r2SCAN meta-GGA run on Ca₂PtPd₃Si₄ (space group C222, no. 21), Ge_Si center (site 3 of 3), 1 in 12 finished: ΔE_sub = 0.2 eV
r2SCAN meta-GGA run on ZnO (space group P3m1, no. 156), Al_Zn center (site 6 of 6), 1 in 18 finished: ΔE_sub = -2.7 eV
DFT (PBEsol) run on Ba2TiNbO6 (space group Fm-3m), Pb substituting for Ti, 1 in 4 finished: ΔE_sub = 7.1 eV
DFT (PBEsol) run on LaAl (space group Cmcm), Ga substituting for Al (10-fold site), 1 in 16 finished: ΔE_sub = -0.5 eV
PET-OMat-S (machine-learned potential) run on Pt₃Bi₂Se₂ (space group I2₁3, no. 199), P_Se center, 1 in 8 finished: ΔE_sub = 0.1 eV
r2SCAN meta-GGA run on ScIn2AlN4 (space group Amm2), Hf substituting for Sc, 1 in 4 (remark: doubtful) finished: ΔE_sub = 0.6 eV
DFT (PBEsol) run on Ga₅Al₂PAs₆ (space group I4̄m2, no. 119), Sb_As center (site 2 of 3), 1 in 12 finished: ΔE_sub = 0.6 eV
r2SCAN+rVV10 run on Ba₂V₃O₉ (space group P2₁, no. 4), La_Ba center (10-fold site), 1 in 4 (remark: doubtful: it includes the strain energy of another functional's geometry) finished: ΔE_sub = -1.6 eV
r2SCAN meta-GGA run on orthorhombic CuGeO₃, Ni_Cu center, 1 in 6 (remark: not the ground state; doubtful: it includes the strain energy of another functional's geometry) finished: ΔE_sub = -0.5 eV
DFT (PBEsol) run on La2Ni3MnGe4 (space group P-4m2), As substituting for Ge (site 1 of 3), 1 in 16 finished: ΔE_sub = -0.3 eV
DFT (PBEsol) run on V₆RhGa (space group Pm3̄, no. 200), Fe_Rh center, 1 in 4 finished: ΔE_sub = 0.5 eV
OFR2 run on ZrTi₄N₂ (space group R3̄m, no. 166), W_Ti center (site 2 of 2), 1 in 16 (remark: doubtful: it includes the strain energy of another functional's geometry) finished: ΔE_sub = 1.7 eV
HSE06 hybrid DFT run on ordered Ga₀.₅Al₀.₅P (space group C2/m, no. 12), As_P center (next to 2 Al, 1 Ga and 1 P), 1 in 16 (remark: doubtful: it includes the strain energy of another functional's geometry) finished: ΔE_sub = 0.2 eV
DFT-LDA run on CaIn₂As₂O₇ (space group R32, no. 155), Ir_As center, 1 in 6 (remark: doubtful: it includes the strain energy of another functional's geometry) finished: ΔE_sub = 4.1 eV
N12 run on ScPt₂Si₂ (space group P4/nmm, no. 129), Sn_Si center (4-fold site), 1 in 16 (remark: doubtful: it includes the strain energy of another functional's geometry) finished: ΔE_sub = 1.1 eV
DFT-LDA run on Cr₅S₈ (space group C2/m, no. 12), Se_S center (site 2 of 3), 1 in 16 (remark: not the ground state; doubtful: it includes the strain energy of another functional's geometry) finished: ΔE_sub = 0.6 eV